DFT (PBEsol) run on InGaS3 (No. 161), (11-20) surface, film 12.7 angstroms in thickness finished: IP = 6.60 eV
PET-OMat-S (machine-learned potential) run on WC-type zirconium monosulfide, (11-20) surface, film 3.5 angstroms in thickness finished: specific surface energy = 1.24 J/m²
DFT-LDA run on CrPb2O5 (No. 12), neutral Pb vacancy (V_Pb) (3-fold site), 32-atom host supercell, chemical potentials taken from the elemental phases (remark: doubtful: it includes the strain energy of another functional's geometry) finished: ΔE_f = 4.02 eV
DFT (PBEsol) run on ZrBeSi (No. 194), Ge atom occupying a Si lattice site (Ge_Si), substituted fraction x = 1/8 finished: lattice constant a = 3.726 angstrom, c = 7.142 angstrom, doped-site bond distance d_avg, averaged over the 3 nearest neighbours = 2.170 angstrom, relative variation of the volume per atom = 0.460 %